{"formula": "amorphous InGaZnO4 with a low mass density of 5.53 g cm⁻³", "case": "O atom (bonded to 3 In; to 4 In without the defect; 2.52 Å from the defect) at an O vacancy holding two H (charge 0; as two H on metals; the missing O was bonded to 3 In and 1 Ga; nearest metals Ga at 1.9 Å, In at 2.3 Å, In at 2.4 Å, In at 2.8 Å and In at 3.6 Å)", "xc": "r2SCAN", "remark": "not checked against measurements; a learned potential made the glass; includes a lasting rearrangement of the glass; with the core hole its sign may differ", "initial-state O 1s binding-energy shift (relative to its element's mean in the defect-free film) [eV]": 0.03, "initial-state O 1s binding-energy shift (relative to the same atom without the defect) [eV]": 0.19}